r²SCAN ΔSCF predicts that the Al-C pair (Al_Si–C_N) in β-N₄Si₃ (charge 0, on the N site with 3 Si at 1.73 Å, atom: Al with 3 N at 1.82 Å and 1 C at 1.98 Å, part of the defect) (remark: such values missed their lab check, which had only other elements) has a core-level Al 2p binding-energy shift (relative to Al on Si's site at charge -1) of 0.31 eV, an initial-state part of the Al 2p shift (relative to Al on Si's site at charge -1) of 0.43 eV and a final-state (screening) part of the Al 2p shift (relative to Al on Si's site at charge -1) of -0.12 eV. DFT-r2SCAN predicts that S at the Σ11 (332)[11̄0] symmetric tilt grain boundary in fcc Cu (interstitial, 0.83 solute atoms/nm²) has a shortest S-Cu distance of 2.23 Å, a Bader charge of the S solute of -0.83 e and an expansion normal to the boundary, relative to the clean one of 0.09 Å. r²SCAN-D4//ωB97X-D3(BJ) gives the gas-phase dissociation Si(NMe2)3 → Si(NMe2)2 + NMe2 (remark: not checked against measurements) a bond dissociation energy at 0 K of 2.03 eV. DFT-r2SCAN predicts that a Ga atom (neighbours O at 1.79, 1.82, 1.88 and 1.90 Å; nearest metal In at 2.96 Å; 3.01 Å from the defect) at interstitial H (charge +1; as a hydroxyl; nearest metals In at 2.6 Å, Ga at 2.6 Å, In at 3.0 Å, Ga at 3.0 Å and Zn at 3.5 Å) in amorphous InGaZnO4 of low density (5.53 g/cm³) (remark: not checked against measurements; a learned potential made the glass; includes a lasting rearrangement of the glass; without the cell's charged background, about 0.2 eV higher per unit of positive charge; with the core hole its sign may differ) has an initial-state Ga 1s binding-energy shift (relative to its element's mean in the defect-free film) of -0.09 eV and an initial-state Ga 1s binding-energy shift (relative to the same atom without the defect) of -0.41 eV. DFT-r2SCAN gives the C-C pair (Cᵢ–Cᵢ) in C in No. 227 (C_2h configuration in charge state +1) (remark: the defect has a further local mode, which wasn't calculated) a mean distance from C to 3 C neighbours (for the other of the defect's two C) of 1.334 Å, a mean distance from C to 3 C neighbours (for one of the defect's two C) of 1.334 Å and a net spin moment of 1 μB. DFT-r2SCAN predicts that a substitutional fluorine impurity (F_O) in amorphous In-Ga-Zn-O of composition In:Ga:Zn = 1:1:2 (O site whose first shell was Zn (1.93, 2.01, 2.11 Å) and In (2.08 Å), electron chemical potential at the CBM, atomic chemical potentials set by ½F₂ and ½O₂) (remark: a learned potential made the glass; not checked against measurements; one site in one model) has a formation energy (charge +1) of -1.17 eV. HSE06-D3(BJ)//r²SCAN+rVV10 gives a neutral C atom on Si's site in clean Si(001)-2×1, calculated in a cell of four dimers (1.18 nm² cell) (remark: its k-points omit Γ, so the gap may be too wide) a calculated gap of the thin slab with its surface states (with C in the fourth atomic layer (under a dimer row)) of 0.71 eV, a highest occupied level of the slab (with C in the fourth atomic layer (under a dimer row), relative to vacuum) of -5.40 eV, a lowest unoccupied level of the slab (with C in the fourth atomic layer (under a dimer row), relative to vacuum) of -4.69 eV, a calculated gap of the thin slab with its surface states (with C in the sixth atomic layer) of 0.82 eV, a highest occupied level of the slab (with C in the sixth atomic layer, relative to vacuum) of -5.49 eV and a lowest unoccupied level of the slab (with C in the sixth atomic layer, relative to vacuum) of -4.67 eV. DFT-r2SCAN predicts that an O atom (bonded to 1 In and 2 Ga; 3.56 Å from the defect) at an O vacancy (charge 0; the missing O was bonded to 2 In and 2 Ga; nearest metals Ga at 1.8 Å, In at 1.8 Å, Ga at 2.2 Å, In at 2.8 Å and Ga at 3.5 Å) in amorphous In-Ga mixed oxide with a molar In-to-Ga ratio of 1:2 (remark: such values missed their lab check; a learned potential made the glass; includes a lasting rearrangement of the glass) has a quadrupole coupling C_Q of ¹⁷O of 5.13 MHz and a field-gradient asymmetry η of 0.28.